Computed values

formula & space group & functional & result \\
\hline
InGa4N5 & R3m & GFN1-xTB (tight binding) & lowest zone-center optical phonon frequency (negative if imaginary) 53.01 1/cm \\
SiGe & P6$_3$/mmc & PBE & density of electronic states g(E) within roughly 0.2 eV on either side of the Fermi level 0.365 states/eV per atom \\